Simulation summary

formula; space group; functional; K_0 [GPa]
PbGeSi; Cm, #8; MACE-MPA-0 (machine-learned potential); 46